When the Pt(acac)2/Zn(C<sub>2</sub>H<sub>5</sub>)<sub>2</sub> thermal ALD process for Pt on Pt(111) (doses: 10 Pa for 2 s then 100 Pa for 10 s, with 5 s purges, acac: acetylacetonate) is calculated with a mean-field microkinetic model on r2SCAN+rVV10//rev-vdW-DF2 (worse than guessing on published processes) (remark: this model missed its lab check; the model has no sink for the precursor's carbon, so any that stays limits growth; the cycles deposit an excess of the co-reactant's metal, with solid C favoured; the co-reactant alone keeps depositing its own metal; the outcome rests on a by-product's vapour pressure, which is very unsure), the net growth per cycle (GPC) of Pt at 200 °C is 0.00 atoms/nm², the net growth per cycle (GPC) of Pt at 300 °C is 0.00 atoms/nm² and the net growth per cycle (GPC) of Pt at 400 °C is 0.059 atoms/nm².